First-principles data

Task: estimate the LAK result for Na2Sb2Se3S [Pm] (remark: doubtful: it includes the strain energy of another functional's geometry).
Answer: energy relative to the composition-weighted average of NaSbSe2 and NaSbS2 in their R-3m forms -4.155 meV atom⁻¹